Calculated properties

4H-SiC in P63mc, Ga on Si's site next to Mg on Si's site, 4H polytype, charge -1, spin 1, on the hexagonal site of Si and the quasi-cubic site of Si, about C1 symmetry, nucleus: C with 3 Si at 1.82 to 1.84 Å and 1 Mg at 2.10 Å, 3.33 Å from the atom with the most spin by r2SCAN on HSE06 geometries (remark: the ground state is unsure) => Voronoi spin population of the atom 0.087 electrons
monoclinic hafnium dioxide, Sn_Hf–Sr_Hf, charge -1, spin 1/2, about C1 symmetry, nucleus: Hf with 7 O at 1.98 to 2.33 Å, 2.19 Å from the atom with the most spin by PBEsol on HSE06 geometries (remark: this charge is never the stable one) => Voronoi spin population of the atom -0.010 electrons
diamond cubic elemental silicon in Fd-3m, #227, Ga_Si–Cr_i, charge +1, spin 2, about Cs symmetry, nucleus: Si with 4 Si at 2.33 to 2.36 Å, 4.85 Å from the atom with the most spin, mean of 2 alike by PBEsol on HSE06 geometries => Voronoi spin population of the atom 0.023 electrons